crystal  functional  remark  migration barrier along the easiest direction, referenced to bulk [eV]  migration barrier in the easiest direction minus the bulk's, plus the segregation energy [eV]
diffusion of the interstitial B along the Σ5 (210)[001] symmetric tilt grain boundary in fluorite NiSi2  r²SCAN  not checked against measurements; a path might leave an antisite behind; some host atoms leave their sites in the lowest form  1.69  -1.87